AlZr₄C₃ (P6₃/mmc), neutral carbon vacancy (site 1 of 2), 48-atom simulation cell by v2-sregTM => average DOS within approximately ±0.4 eV of the Fermi level 0.311 states/eV per atom
Al₃In₄As₂Sb₅ (Cm), lead on the indium site (site 3 of 4), on 1 of 12 sublattice sites by rMS-RPBEl (remark: doubtful) => net spin magnetization integrated over the cell 0.378 Bohr magnetons, largest single-site spin moment (m_max) 0.037 Bohr magnetons
CuScB (Cmcm), neutral scandium vacancy, relative to the pure elements, supercell of 30 atoms by PET-OMAD-S (machine-learned potential) => formation energy 4.2 eV
Al₅NiHf (P4/mmm) by optB88-vdW => average DOS within approximately ±0.4 eV of the Fermi level 0.365 states/eV per atom
Fe₂CeP₂ (I4/mmm) by GGA-PBEsol => ΔHf -1.1 eV per atom
Al₄Ga₄P₇As (Cm), carbon on the phosphorus site (site 6 of 7), on 1 of 21 sublattice sites by DFT-LDA (remark: doubtful: it includes the strain energy of another functional's geometry) => substitutional energy 2.5 eV
MgCdZn4S6 (P3m1), neutral S vacancy (site 3 of 6), 36-atom cell, from the pure elements by r²SCAN => formation energy 4.2 eV
Ba2IrCu (R3m) by DFT-LDA => average DOS within approximately ±0.4 eV of the Fermi level 0.624 states/eV per atom
PtPd₄Mn (C2/m) by GGA-PBEsol (remark: not the ground state) => net magnetic moment μ 0.8 μB/atom
CuMo (P4/mmm), vanadium on the molybdenum site, on 1 of 16 sublattice sites by mBEEF (remark: doubtful: it includes the strain energy of another functional's geometry) => substitutional energy -0.4 eV
Y5ScN6 (C2/m) by HSE => computed largest Eg near the Fermi energy 1.075 eV, computed E_LUMO − E_HOMO 1.075 eV
In₃PAs₂ (P2₁), neutral arsenic vacancy (site 1 of 2), relative to the pure elements, supercell of 24 atoms by PET-OMat-S+D3(BJ) (machine-learned potential) => formation energy 2.2 eV
Tl3NbO4 (Imm2), Hg substituting for Tl (3-fold site), 1 in 12 by r²SCAN => computed largest Eg near the Fermi energy 1.745 eV, computed E_LUMO − E_HOMO 0.630 eV
Mo2RuAl5 (P4/mmm), Pd substituting for Ru, 1 in 4 by HSE (remark: doubtful: it includes the strain energy of another functional's geometry) => substitutional energy -1.2 eV
NiPd₅(101) surface (P4/mmm), 5.3 Å thick film by HISS => computed E_gap 0.0 eV
Au₂Nb(11-20) surface (P6/mmm), 4.6 Å thick film by GGA-PBEsol => E_vac − EF 5.1 eV
SnIr (P-3m1), platinum on the iridium site, on 1 of 18 sublattice sites by GAM (remark: doubtful: it includes the strain energy of another functional's geometry) => substitutional energy -0.8 eV
delta-molybdenum mononitride (P6₃mc), rhenium on the molybdenum site (site 1 of 2), on 1 of 16 sublattice sites by r²SCAN-L => average DOS within approximately ±0.4 eV of the Fermi level 0.387 states/eV per atom
Cr2Se2ClI (Pmm2) by DFT-LDA => computed E_gap 0.0 eV
YTaGe (P4/nmm), (100) surface, 6.0 Å film by vdW-DF3-opt1 => average DOS within approximately ±0.2 eV of the Fermi level 1.214 states/eV per atom
SnKH(100) surface (Ama2), 14.0 Å thick film by HSE => film thickness measured between the outermost atomic centers 11.69 angstrom, shortest nearest-neighbor distance 1.800 angstrom
palladium monotelluride (PdTe) (R3m), (11-20) surface plane, 11.0 Å thick film by GGA-PBEsol => surface energy σ 0.6 J m-2
Cu₅Au₄Ni(110) surface (P4/mmm), 4.1 Å thick film by HSE => computed E_gap 0.0 eV
RhPdAs (P4/nmm) by r²SCAN => average volume per atom 16 Å^3/atom
Mo₃W₅(110) surface (P4/mmm), 8.9 Å thick film by r²SCAN+SOC => E_vac − EF 4.8 eV
Ga₆NiLa₂(110) surface (Fm-3m), 12.5 Å thick film by v2-sregTM => E_vac − EF 4.0 eV
AlIn₂P₃ (C2) by r²SCAN => length of lattice vector a 5.754 angstrom, b lattice parameter 17.26 angstrom, unit-cell parameter c 5.761 angstrom
tetragonal strontium hafnate by HSE => average volume per atom 14 Å^3/atom
B4 zinc oxide by r²SCAN => bulk modulus 150 GPa; vs measured: bulk modulus = 143 GPa (hexagonal, polycrystal, 293 K)
Zn₂Cu₉Ge (P4/mmm), neutral germanium on the copper site (site 3 of 4), 48-atom simulation cell by r²SCAN+SOC => average DOS within approximately ±0.4 eV of the Fermi level 0.269 states/eV per atom
Ga₆VTi₅(001) surface (Immm), 5.8 Å thick film by GGA-PBEsol => average DOS within approximately ±0.2 eV of the Fermi level 1.067 states/eV per atom
Al7P4As3 (C2) by M08-SO => computed largest Eg near the Fermi energy 4.079 eV, computed E_LUMO − E_HOMO 4.079 eV